First-principles data

Calculations on SrCu2Si2 (I4/mmm) with SOGGA yield a N(E) within ~0.2 eV of EF of 0.321 states/eV per atom.

Calculations on the (100) surface of BaRuZnP (P4/nmm) (5.9 Å film) with HSE yield a N(E) within ~0.2 eV of EF of 0.495 states/eV per atom.

With r2SCAN+SOC, we obtain for a (100) slab of TaWMo intermetallic (I4mm) (12.7 Å film) a N(E) within ~0.2 eV of EF of 0.741 states/eV per atom.

Calculations on a (110) slab of Pd3AuZn4 intermetallic (P4/mmm) (6.1 Å film) with vdW-DF2 yield a N(E) within ~0.2 eV of EF of 0.321 states/eV per atom.

With vdW-DF3-opt2, we obtain for a (110) slab of Sc2HfIr3 intermetallic (P4/mmm) (8.8 Å film) (remark: doubtful) a N(E) within ~0.2 eV of EF of 0.696 states/eV per atom.

Calculations on a (11-20) slab of TaMo6 intermetallic (R-3) (11.8 Å film) with r²SCAN yield a N(E) within ~0.2 eV of EF of 0.747 states/eV per atom.

With HISS, we obtain for the (11-20) surface of PtNi3Cu2Al4 (P3m1) (8.0 Å film) a N(E) within ~0.2 eV of EF of 0.343 states/eV per atom.

Calculations on a (010) slab of lanthanum yttrium antimonide (LaY5Sb6) (C2/m) (19.6 Å film) with r²SCAN yield a N(E) within ~0.2 eV of EF of 0.200 states/eV per atom.

Calculations on a (10-10) slab of cobalt nickel germanide (CoNiGe) (P-62m) (5.7 Å film) with r²SCAN yield a N(E) within ~0.2 eV of EF of 0.664 states/eV per atom, a spin polarisation near the Fermi level of -35.68 % and a largest local spin magnetic moment μ_spin of 1.702 μ_B.

Calculations on Ti4Mo3 intermetallic (Cm) with GGA-PBEsol yield a N(E) within ~0.2 eV of EF of 1.177 states/eV per atom, a Hill shear modulus of 54.04 GPa, a polycrystalline Young's modulus (Hill) of 146.2 GPa, a νH of 0.353, a longitudinal wave speed cL in a polycrystal of 5.729 km/s and a transverse elastic wave velocity in the polycrystal of 2.731 km/s.

With r²SCAN, we obtain for a (11-20) film of LaAgPb (about 7 Å thick, with Au for the outermost Ag) (remark: doubtful) a N(E) within ~0.2 eV of EF of 0.392 states/eV per atom.

With SCAN+rVV10, we obtain for cesium rhodium arsenide (CsRh2As2) (I4/mmm) a N(E) within ~0.2 eV of EF of 0.287 states/eV per atom.

Calculations on a (110) slab of Pd4NiIn5 intermetallic (P4/mmm) (9.1 Å film) with GGA-PBEsol yield a N(E) within ~0.2 eV of EF of 0.404 states/eV per atom.

Calculations on the (110) surface of LaSc5Zn4 (P4/mmm) (7.0 Å film) with r²SCAN yield a N(E) within ~0.2 eV of EF of 1.194 states/eV per atom.

With r²SCAN, we obtain for a (100) slab of cadmium mercury oxide (Cd4HgO5) (C2/m) (19.3 Å film) a N(E) within ~0.2 eV of EF of 0.058 states/eV per atom.

With GGA-PBEsol, we obtain for Ti3Co2Cu intermetallic (P-3m1) a N(E) within ~0.2 eV of EF of 1.047 states/eV per atom, a spin polarisation near the Fermi level of 18.04 %, a Hill shear modulus of 47.20 GPa, a polycrystalline Young's modulus (Hill) of 129.8 GPa, a single-crystal elastic constant C11 of 244.5 GPa and a single-crystal elastic constant C12 of 143.7 GPa.

Calculations on a (10-10) slab of barium gold germanide (Ba2Au6Ge3) (P-62m) (13.6 Å film) with HSE (remark: doubtful) yield a N(E) within ~0.2 eV of EF of 0.365 states/eV per atom.

With GGA-PBEsol, we obtain for In2PAs(11-20) (P-6m2) (7.7 Å film) (remark: doubtful) a N(E) within ~0.2 eV of EF of 0.408 states/eV per atom.

Calculations on a slab model of the (11-20) surface of vanadium gallium oxide (VGaO2) (about 8 Å thick (on the ordered crystal's own axes)) with r²SCAN yield a N(E) within ~0.2 eV of EF of 0.297 states/eV per atom.

With r2SCAN+SOC, we obtain for ScPd5Zn4 (P4/mmm) a N(E) within ~0.2 eV of EF of 0.316 states/eV per atom.

With DFT-LDA, we obtain for a (11-20) slab of Y4CuZn2Ga intermetallic (R-3m) (4.9 Å film) a N(E) within ~0.2 eV of EF of 1.250 states/eV per atom.

Calculations on a (101) slab of francium aluminum germanide (FrAlGe) (P4/nmm) (7.9 Å film) with TASK yield a N(E) within ~0.2 eV of EF of 0.151 states/eV per atom.

With HSE, we obtain for LaYSeS (R3m) a N(E) within ~0.2 eV of EF of 0.340 states/eV per atom and an average Fermi velocity of 5.544 10⁵ m/s.

With HSE, we obtain for a (101) slab of YGa6 intermetallic (P4/nbm) (11.6 Å film) (remark: doubtful) a N(E) within ~0.2 eV of EF of 0.225 states/eV per atom.

With HSEsol, we obtain for Ti4Nb2CN5(100) (C2/m) (9.1 Å film) a N(E) within ~0.2 eV of EF of 0.336 states/eV per atom.

Calculations on the (001) surface of Y2AgSe (Cmcm) (8.3 Å film) with HISS yield a N(E) within ~0.2 eV of EF of 0.526 states/eV per atom.

With HSE, we obtain for a (100) slab of V5Ga3 intermetallic (I-4m2) (7.3 Å film) a N(E) within ~0.2 eV of EF of 0.434 states/eV per atom.

With r²SCAN, we obtain for a (110) slab of Fe2Ir5Ni2 intermetallic (C2/m) (10.6 Å film) (remark: not the ground state) a N(E) within ~0.2 eV of EF of 1.046 states/eV per atom, a spin polarisation near the Fermi level of -16.85 % and a largest local spin magnetic moment μ_spin of 3.289 μ_B.

With rVV10, we obtain for CaRh2GeP(100) (I4mm) (6.0 Å film) (remark: doubtful) a N(E) within ~0.2 eV of EF of 0.502 states/eV per atom.

With HSEsol, we obtain for a slab model of the (100) surface of calcium tin selenide (CaSn4Se6) (about 9 Å thick (on the ordered crystal's own axes)) a N(E) within ~0.2 eV of EF of 0.287 states/eV per atom.

Calculations on a (111) slab of Rh3Ga intermetallic (Pm-3m) (10.9 Å film) with HSE yield a N(E) within ~0.2 eV of EF of 0.593 states/eV per atom.

Calculations on a (11-20) slab of Sc2Zr3Zn2 intermetallic (R3m) (4.8 Å film) with GGA-PBEsol (remark: doubtful: the average over energy may be far from the value at the Fermi level itself, and can even change the other way) yield a N(E) within ~0.2 eV of EF of 1.271 states/eV per atom.